Simulation summary

With r2SCAN+rVV10, we obtain for the reaction O(surface) + 2 HBr(g) → 2 Br(surface) + H2O(g) on initially clean m-HfO2(001) after O → 2 Br exchange at 0.9 O/nm² (rearranged structure) (1.05 nm² cell) (remark: not checked against measurements) an average reaction energy from zero to this coverage of -3.11 eV.
Calculations on La5Ru3Al2 [I213] (r2SCAN structure) with HSE06 + Boltzmann transport with a constant mean free path (remark: the same calculation in r2SCAN missed its lab check) yield an ordinary R_H at 295 K (low-field limit, negative if electron-like) of 3.72 ×10⁻¹⁰ m³/C.